Q: What does HSE06 give for a C–F defect pair (C_O–F_O) in hafnia (space group No. 29) (charge 0, spin 1/2, on the O site with 3 Hf at a mean 2.10 Å and the O site with 4 Hf at a mean 2.18 Å, about C1 symmetry, nucleus: O with 4 Hf at 2.12 to 2.25 Å, 2.56 Å from the atom with the most spin) (remark: this charge is never the stable one; the electron may be partly the host's own)?
A: The Fermi contact hyperfine coupling a_iso of ¹⁷O is -29.4 MHz, the anisotropic part b of the ¹⁷O hyperfine interaction (A∥ = a_iso + 2b) is -9.14 MHz, the electric quadrupole interaction constant eQV_zz/h of O-17 is -1.12 MHz, the η_Q is 0.77, the net spin within the atom's Voronoi cell is 0.059 electrons and the integrated s spin density inside the atomic PAW sphere is 0.004 electrons.

Task: estimate the r²SCAN+rVV10 result for one Cl2 molecule in a-TiSi2O6 (guest in the most stable position of one cell, its centre 3.06 Å from the nearest atom of the empty glass, nearest guest–host pair Cl–O at 2.50 Å) (remark: not checked against measurements; a learned potential made the glass; for the intact gas, which may also react with the glass).
Answer: incorporation energy relative to the isolated gas species (negative if bound) -0.45 eV and ZPE correction to the solution energy 0.03 eV

Q: What does PBEsol give for the band of the bend of OH bonded to Si (the highest in wavenumber of 3 such; one mode per cell) at the reacting site after the step O-H* + Si(nPr)(OMe)3 → O-Si(OMe)3* + C3H8 on SiO2(101) (α-cristobalite, 4.9 single silanols/nm²) (1.6 nm² supercell) (remark: not checked against measurements; the product may have lower forms; rough, from few k-points)?
A: The I_IR per cell (in-plane, x + y) is 48 km/mol.

Task: estimate the r²SCAN+rVV10 result for Mo substituting for Si at the coincidence interface of Si-terminated CoSi2(111) with two sheets of graphene (a single solute atom per 1.10 nm², 3:7 in-plane cell ratio, misoriented by 10.9°, graphene strained 0.1%/0.1%) (remark: not checked against measurements; an idealized interface, with no sites tried inside the graphene).
Answer: solute binding energy at the most stable site relative to a substitutional site in bulk CoSi2, negative if bound -0.25 eV

Q: What does HSE06-D3(BJ)//r²SCAN+rVV10 give for the reaction O-H* + O-Al(OH)2* → (O)2Al(OH)* + H2O (condensation; following O-H* + AlMe3 → O-AlMe2* + CH4 and then O-AlMe2* + H2O → O-AlMe(OH)* + CH4 and then O-AlMe(OH)* + H2O → O-Al(OH)2* + CH4; the grafted Al is bonded to one O and one OH of the surface) on hydroxylated α-Al2O3 (0001) with a bridging OH density of 15.3 nm⁻² (1.37 nm² surface cell) (remark: not checked against measurements)?
A: The E_a is 0.77 eV and the reverse activation energy relative to the adsorbed products is 0.39 eV.

Task: estimate the r2SCAN result for P substituting for As at the Ga core of a 90° Shockley partial in gallium arsenide (space group No. 216) (Burgers vector 1/6⟨112⟩, line along ⟨110⟩, glide plane (111), core structure: glide set, with the double-period reconstruction, one defect per 16.0 Å of line).
Answer: shortest interatomic distance to P at the core in charge state 0 2.33 angstrom, Löwdin charge on P at the dislocation core in charge state 0 -0.07 e, distance of the lowest-energy site from the dislocation core centre, charge state 0 4.5 angstrom and ΔV/V (Voronoi) of its most favorable site in the clean core (q = 0) -3.4 %

Task: estimate the r2SCAN result for a Mn–vacancy defect pair (Mn_Ga–V_N) in gallium nitride (net magnetization 4 μB (q = +3), 3 μB (q = +2)) (remark: the spin is unsure; one charge would lose its carrier to a band; this method missed its lab check).
Answer: transition level ε(+3/+2) measured from the VBM -0.24 eV and transition level ε(+3/+2) measured down from the CBM 2.60 eV

Q: What does r²SCAN+rVV10//rev-vdW-DF2 give for the reaction Al(C2H5)* → Al* + C2H5* on Al-terminated Al3Ti(110) precovered with 10.7 C per nm² (1.4 nm² surface supercell) (remark: the same calculation in rev-vdW-DF2 missed its lab check on clean surfaces' barriers; the surface itself rearranges; the layer has a lower arrangement that the search missed; may include a further rebuilding of the surface)?
A: The energy barrier for the surface reaction from the adsorbed initial state is 0.67 eV.

Q: What does r2SCAN give for H_i near the interface of Al0.5Ga0.5N grown pseudomorphically on GaN(0001) (d = 6.3 Å from interface 1 into Al0.5Ga0.5N, the Ga face (0001) of GaN against Al0.5Ga0.5N, Ga_1N_1 bonding for q = +1, Al_2Ga_1 bonding for q = -1) (remark: one site in one model; shallow levels aren't counted; its depth differs with its charge)?
A: The equilibrium trap charge state with the Fermi level at E_v of GaN is 1 e and the stable charge state for the Fermi level at the GaN conduction band minimum is -1 e.

Task: estimate the optB88-vdW//rev-vdW-DF2 result for the decomposition of surface-bound CH2C(O)CHC(O)O to surface-bound CHC(O)CHC(O)O and hydrogen adatom on Pt(111) (remark: not checked against measurements).
Answer: energy change of the surface reaction, each species adsorbed on its own 0.43 eV

Q: What does r²SCAN+rVV10 give for a shorted capacitor of polar (Pca21) HfO2 (001) between Cr(110) electrodes (8 cation planes thick, bcc Cr strained to fit the film, abrupt single-domain model, polarization counted from cubic fluorite) (remark: not checked against measurements; the electrode is strained by up to 5.4%; sensitive to spin)?
A: The electric displacement field (D) at the film midplane is 56.1 μC/cm².

Task: estimate the r²SCAN+rVV10 result for a Cl atom (bonded to Si; accepting 2 H bonds from O; one of 2 alike) of intact adsorbed SiCl4 on AlN(0001) with OH (θ = 3/4) and H2O (θ = 1/4) coadsorbed on separate top-layer Al atoms (θ = 1.00 nm⁻²) (remark: the slab has an unscreened polarization field; the surface is metastable, as it has a lower form; partly dissociated, with a bond stretched by over 18%; a bond of the surface opens).
Answer: d_Cl-Si 2.39 angstrom, min. accepted H-bond length (H···A, donor O) 1.89 angstrom and vertical distance above the highest heavy atom of the adsorbate-free surface 2.1 angstrom

Q: What does HSE06 give for Fe on Y's site in cubic Y2O3 (space group Ia-3) (on the Y site with 6 O neighbours at a mean 2.28 Å, net spin 4 μB at charge +1 and 5 μB at charge 0) (remark: such values missed their lab check)?
A: The emission FWHM at 0 K for electron capture in charge state +1 is 0.64 eV.

Task: estimate the HSE06 on r²SCAN geometries result for an H atom (neighbours In at 1.85 Å (which has 5 O), In at 2.10 Å (4 O); nearest O at 2.49 and 2.51 Å) at an O vacancy holding one H (charge -1; as H on metal; the missing O was bonded to 3 In and 1 Zn; nearest metals In at 2.0 Å, Zn at 2.2 Å, In at 2.3 Å, In at 2.3 Å and Ga at 3.0 Å) in a-InGaZnO (In:Ga:Zn = 3:1:1) (remark: such values missed their lab check, which had only other elements; a learned potential made the glass; it may ionize in a larger cell; metals trap two of the electrons, and in HSE06 such forms are almost never as stable as charge +1; includes a lasting rearrangement of the glass).
Answer: ²H quadrupolar coupling constant (C_Q) 0.039 MHz and asymmetry parameter η of the electric field gradient tensor 0.55

Task: estimate the transition-state theory on r²SCAN+rVV10 result for the reaction Si-N + H2 → Si-H + H-N of one molecule with one Si-N bond in a-Hf2Si2O5N2 (at one 1.68 Å bond picked as typical, with the attacked Si bonded to 2 O and 2 N, and the leaving N to 2 Si and 1 Hf at angles of 126° and 134° to the bond) (remark: not checked against measurements; a learned potential made the glass; the search is unsure in glasses with a metal; the attacked bond doesn't fully break; a higher saddle may lie on the way; no tunnelling or back reaction).
Answer: decadic logarithm of the rate coefficient in s⁻¹ for a molecule in the site neighbouring the bond at 400 °C -1.4, log10 per-bond rate (s⁻¹, equilibrated with 1 bar of gas, 400 °C) -14.4, decadic logarithm of the rate coefficient in s⁻¹ for a molecule in the site neighbouring the bond at 900 °C 4.1 and log10 per-bond rate (s⁻¹, equilibrated with 1 bar of gas, 900 °C) -5.6

Q: What does ωB97M-V/SMD//B3LYP-D4 give for Ge–O bond cleavage in Ge(OH)3-OGe(OH)3 (a cluster model of GeO2) by H3PO4 in aqueous solution (etchant 1 mol dm⁻³, 1 additional explicit solvent water, associative mechanism) (remark: this method missed its lab check; in ωB97M-V/SMD it lies below a neighboring minimum, so is no barrier from that side)?
A: The G(TS2) − G(separated reactants) for H transfer at 25 °C is 11.6 kJ mol⁻¹ and the fourth transition-state free energy with respect to infinitely separated reactants (germanium–oxygen bond cleavage, 25 °C) is 22.0 kJ mol⁻¹.

Q: What does RPBE on r²SCAN geometries give for Ag diffusion by exchange with a vacancy in Mo3Al (space group No. 223) (Mo-site species + V_Mo pair, chemical-potential range cut off by elemental precipitation or spontaneous vacancies, stability against other compounds not imposed) (remark: the same calculation in r2SCAN missed its lab check; an upper bound; diffusion in real samples may be far faster)?
A: The activation energy for diffusion including vacancy formation in the molybdenum-rich limit is 5.22 eV and the activation energy for diffusion including vacancy formation in the aluminum-rich limit is 4.91 eV.